Computed values

Formula & Space group & Functional & Hole mass (along a) [m_e] & Hole mass (along c) [m_e] \\
\hline
P$_2$O$_3$F$_4$ & Pcca, no. 54 & r2SCAN+rVV10 & 3.5 & 4.3 \\